DFT results

PBE+D3(BJ) predicts that a two-dimensional (2D) nanosheet of rhombohedral PbSnI6 [R3, #146] (1 layer thick) has an ionisation energy of 6.13 eV.
PBE gives the trigonal PtSeTe(11-20) surface [P3m1, #156] (3.9 Å thin film) an ionisation energy of 4.33 eV.
r2SCAN gives the trigonal ScInAl2N4(11-20) surface [P3m1, #156] (8.3 Å thin film) an ionisation energy of 4.91 eV.
RPBE gives the (0001) facet of quartz (SiO2) [P3121, #152] (5.5 Å thin film) an ionisation energy of 8.20 eV. As measured, SiO2 (amorphous) has an ionisation energy of 9.4 eV.
PBEsol predicts that the (100) surface of YVO4 [I41/amd] (3.6 Å film) has an ionisation energy of 7.06 eV.
PBE gives the (11-20) surface of LuY2Ni3Sb3 [P3m1] (4.5 Å film) an ionisation energy of 3.48 eV.
PBEsol gives the rhombohedral ScAlO3(11-20) surface [R3c, #161] (10.1 Å thin film) an ionisation energy of 6.67 eV.
PW91 predicts that the (010) surface of MgZnO2 [C2/m] (4.5 Å film) has an ionisation energy of 4.05 eV.
r2SCAN+rVV10 predicts that a two-dimensional (2D) nanosheet of rhombohedral GeBi2Te4 [R-3m, #166] (thickness of 2 layers) has an ionisation energy of 5.14 eV.
PBEsol gives the (010) surface of GeSiO4 [Pmn21] (8.7 Å film) an ionisation energy of 8.40 eV.
HSE06 predicts that the orthorhombic YScInN3(010) surface [Imm2, #44] (4.7 Å thin film) has an ionisation energy of 4.31 eV.
r2SCAN gives the orthorhombic In2AlNAs2(100) surface [Imm2, #44] (3.8 Å thin film) an ionisation energy of 5.12 eV.
PBEsol predicts that the monoclinic GeSi3(100) surface [C2/m, #12] (6.3 Å layer with hydrogen surface passivation) has an ionisation energy of 4.80 eV.
PBE predicts that the (100) surface of In2GaAl2Sb5 [Imm2] (9.1 Å film) has an ionisation energy of 4.70 eV.
PBEsol gives a two-dimensional (2D) nanosheet of Hf2ZrSe6 an ionisation energy of 5.48 eV.
PBE predicts that Mo(W)^0 in a sheet of WMoS4 (calculated in a cell of 36 atoms) has an ionisation energy of 5.86 eV.
r2SCAN predicts that the tetragonal MgGeAs2(110) surface [I-42d, #122] (6.3 Å thin film) has an ionisation energy of 5.33 eV.
PBEsol predicts that the (11-20) surface of wurtzite ZnS [P63mc] (7.6 Å film) has an ionisation energy of 6.20 eV. In experiments on ZnS (phase not stated), the ionisation energy is 7.6 eV.
HSE06@PBE gives the vacancy-ordered double perovskite Cs2ZrI6(111) surface (20.0 Å thin film) an ionisation energy of 6.11 eV.
HSE06@PBE predicts that the monoclinic YInB2N4(010) surface [Cm, #8] (7.2 Å thin film) has an ionisation energy of 5.04 eV.
PBEsol predicts that the monoclinic Ba2LaNbO6(010) surface [C2/m, #12] (6.1 Å thin film) has an ionisation energy of 4.40 eV.
PBE gives the monoclinic InGa2Sb3(010) surface [Cm, #8] (20.2 Å thin film) an ionisation energy of 4.46 eV.
optB86b-vdW predicts that a two-dimensional (2D) nanosheet of rhombohedral InGaSSe [R3m, #160] (1 layer thick) has an ionisation energy of 5.97 eV.
rSCAN gives a two-dimensional (2D) nanosheet of monoclinic Sn2SSe3 [C2/m, #12] (1 layer thick) an ionisation energy of 6.33 eV.